First-principles data

[PBEsol ΔSCF on HSE06 geometries] amorphous Al₂O₃ on an amorphous In₃GaZn₂O₈ substrate, Al atom (bonded to 4 O at 1.74 to 1.88 Å; 2.7 Å from the defect's centre; 5.0 Å into the amorphous Al2O3 from the interface) at an O vacancy with added N (charge +1; 5.2 Å into the amorphous Al2O3 from the interface) in a stack (remark: atoms' shifts narrowly missed their lab check; one small model of the interface; includes a wider rearrangement of the stack; the frozen core made Al's shifts 12% off in test molecules): Al 2p BE shift vs. the same atom without the defect = 0.47 eV, Al 2p initial-state shift referenced to the same atom without the defect = 0.45 eV, Al 2p chemical shift due to final-state effects, relative to the same atom in the defect-free system = 0.02 eV
[HSE] nitrogen vacancy (V_N) in the vicinity of the Si₄O₅N₂/Si(001) interface, a-Si₄O₅N₂ side, 0.4 Å from interface 1, site with 3 Si nearest neighbors (remark: one site in one model): integrated spin density in charge state -1 = 0.00 Bohr magnetons, nearest Si–Si spacing across the vacancy for q = -1 = 2.32 Å